1. NpCuSr$_2$S$_5$ (Cmc2$_1$): r²SCAN electric field gradient (EFG) V$_{zz}$ at copper nuclei -2.12 ×10²¹ V/m², Cu quadrupolar asymmetry parameter η$_Q$ 0.73, Cu quadrupolar coupling constant C$_Q$ (absolute value) 11.3 MHz, highest ν$_{NQR}$(Cu) 6.11 MHz
2. Pt$_2$PaLiP$_2$ (P$\bar{3}$m1): HSE calculated E$_g$ 0.0 eV
3. CrRbCl$_3$ (C2/c): r²SCAN+U+rVV10 first-order pressure coefficient of the electronic gap -98.9 meV/GPa, calculated band gap volume deformation potential 1.95 eV, calculated dE_g^dir/d ln V 1.65 eV, volume dependence of the magnetic moment, ∂ln m/∂ln V 0.10, bulk modulus (K) 19.7 GPa
4. K$_2$Te$_4$O$_9$ (P2$_1$/c): r²SCAN hull distance 0.0 meV per atom, cohesive energy of the solid 3.75 eV per atom, ρ$_{calc}$ 4.67 g/cm^3, formation energy E$_f$ calculated with spin–orbit coupling (SOC) -1.317 eV per atom